Computed values

compound  system  method  remark  isotropic ⁶⁹Ga hyperfine interaction A_iso [MHz]  smallest-magnitude ⁶⁹Ga A-tensor principal value [MHz]  ⁶⁹Ga hyperfine principal value (intermediate in magnitude) [MHz]  ⁶⁹Ga hyperfine principal value (largest in magnitude) [MHz]
amorphous oxide with a metal composition of In:Ga:Zn = 1:2:1  Ga atom (neighbours O at 1.87, 1.88, 1.90 and 2.02 Å; nearest metal Zn at 2.83 Å; 1.85 Å from the defect) at an O vacancy with one H 3.7 Å away (charge 0; as H on metal; the missing O was bonded to 1 In and 2 Ga; the metals nearest to the vacant site are In at 1.7 Å, Ga at 1.8 Å, In at 2.7 Å, Ga at 2.8 Å and Ga at 3.2 Å)  r²SCAN  not checked against measurements; a learned potential made the glass; it may ionize in a larger cell; this method's Ga and In couplings were 30 to 70% too small in two measured radicals; the isotropic part lacks core polarization; this form is never the stable one in HSE06  868  838  841  924
amorphous Ga-Zn oxide (Ga:Zn = 2:1)  Ga atom (neighbours O at 1.81, 1.83, 1.90 and 1.99 Å; nearest metal Zn at 2.73 Å; 4.68 Å from the defect) at an O vacancy (charge +1; the missing O was bonded to 2 Ga and 1 Zn; nearest metals Ga at 1.8 Å, Zn at 1.9 Å, Ga at 2.2 Å, Ga at 2.7 Å and Zn at 3.3 Å)  r²SCAN  not checked against measurements; a learned potential made the glass; this method's Ga and In couplings were 30 to 70% too small in two measured radicals; the isotropic part lacks core polarization; this form is never the stable one in HSE06  57.5  55.3  55.5  61.7
a-GaZnO (Ga:Zn = 1:1)  Ga atom (neighbours O at 1.84, 1.86 and 1.96 Å; H at 1.55 Å; nearest metal Ga at 3.12 Å; 1.55 Å from the defect) at an O vacancy holding one H (charge 0; as H on metal; the missing O was bonded to 2 Ga and 1 Zn; nearest metals Ga at 1.8 Å, Ga at 1.8 Å, Ga at 3.5 Å, Zn at 3.6 Å and Zn at 3.6 Å)  HSE06 on r2SCAN geometries  not checked against measurements; a learned potential made the glass; this method's Ga and In couplings were 30 to 70% too small in two measured radicals; the isotropic part lacks core polarization; this form is never the stable one in HSE06  160  145  146  190
amorphous Ga-Zn oxide (Ga:Zn = 1:5)  Ga atom (neighbours O at 1.88, 1.88 and 1.91 Å; H at 2.15 Å; nearest metal Zn at 2.86 Å; 1.57 Å from the defect) with the most spin in its sphere at an O vacancy holding one H (charge 0; as H on metal; the missing O was bonded to 1 Ga and 2 Zn; nearest metals Ga at 1.6 Å, Zn at 1.9 Å, Zn at 1.9 Å, Zn at 2.9 Å and Ga at 3.2 Å)  HSE06 on r2SCAN geometries  not checked against measurements; a learned potential made the glass; it may ionize in a larger cell; this method's Ga and In couplings were 30 to 70% too small in two measured radicals; the isotropic part lacks core polarization; this form is never the stable one in HSE06  1834  1781  1784  1937
amorphous oxide with a metal composition of In:Ga:Zn = 1:3:6  Ga atom (neighbours O at 1.86, 1.87 and 1.91 Å; nearest metal Zn at 3.03 Å; 2.13 Å from the defect) with the most spin in its sphere at an O vacancy holding one H (charge 0; as H on metal; the missing O was bonded to 1 In, 1 Ga and 1 Zn; nearest metals Ga at 2.1 Å, Zn at 2.2 Å, In at 2.2 Å, Zn at 3.3 Å and Zn at 3.5 Å)  HSE06 on r2SCAN geometries  not checked against measurements; a learned potential made the glass; it may ionize in a larger cell; this method's Ga and In couplings were 30 to 70% too small in two measured radicals; the isotropic part lacks core polarization; this form is never the stable one in HSE06  3925  3842  3844  4090
amorphous InGaZnO4 of low density (5.53 g/cm³)  Ga atom (neighbours O at 1.82, 1.84 and 1.96 Å; nearest metal Zn at 2.72 Å; 1.62 Å from the defect) with the most spin in its sphere at an O vacancy with one H 2.3 Å away (charge 0; as H on metal; the missing O was bonded to 1 Ga and 2 Zn; the metals nearest to the vacant site are Ga at 1.6 Å, Zn at 2.0 Å, Zn at 2.7 Å, Ga at 3.0 Å and Ga at 3.7 Å)  r²SCAN  not checked against measurements; a learned potential made the glass; the structure isn't a minimum in HSE06; it may ionize in a larger cell; this method's Ga and In couplings were 30 to 70% too small in two measured radicals; the isotropic part lacks core polarization; this form is never the stable one in HSE06  2378  2312  2313  2511
amorphous oxide with a metal composition of In:Ga:Zn = 1:1:4  Ga atom (neighbours O at 1.85, 1.87 and 1.89 Å; nearest metal Zn at 2.87 Å; 1.76 Å from the defect) with the most spin in its sphere at an O vacancy with one H 2.5 Å away (charge 0; as H on metal; the missing O was bonded to 1 In, 1 Ga and 2 Zn; the metals nearest to the vacant site are Ga at 1.8 Å, Zn at 2.1 Å, In at 2.4 Å, Zn at 2.5 Å and Ga at 3.3 Å)  HSE06 on r2SCAN geometries  not checked against measurements; a learned potential made the glass; this method's Ga and In couplings were 30 to 70% too small in two measured radicals; the isotropic part lacks core polarization; this form is never the stable one in HSE06  1793  1720  1721  1939